Computed values

Crystal	Space group	System	Method	Remark	Result	experimental value
the gas-phase dissociation CoClBr2⁻ → CoBr2 + Cl⁻	-	-	ωB97M-V//ωB97X-D3(BJ)	not checked against measurements	E_diss at 0 K 2.72 eV	-
monoclinic zirconia	-	N substituting for O, charge 0, spin 1/2, on the O site with 3 Zr at a mean 2.09 Å, about C1 symmetry, nucleus: Zr with 6 O at 2.05 to 2.27 Å and 1 N at 2.12 Å, 2.12 Å from the atom with the most spin	PBEsol on HSE06 geometries	this charge is never the stable one	⁹¹Zr quadrupole coupling constant CQ 26.0 MHz; integrated spin magnetization in the atom's Voronoi volume -0.003 electrons	-
the reaction TaNBr* → TaN* + Br* on N-terminated ε-TaN(10-11)	-	-	optB88-vdW//rev-vdW-DF2	this method puts whole depositions too far uphill	energy of reaction with all species adsorbed separately -0.01 eV	-
palladium silicide	P6̄2m	(101̄1)-oriented surface, outer planes as cut: Pd/Pd/Si/PdSi at depths of 0.0/0.5/0.7/1.2 Å	rev-vdW-DF2	not checked against measurements	workfunction 4.84 eV	Pd2Si (P-62m): work function 5.1 eV